Computed values

tetradymite-type Sb$_2$SeTe$_2$ by LDA (remark: doubtful: it includes the strain energy of another functional's geometry) => formation energy from the elements -0.13 eV per atom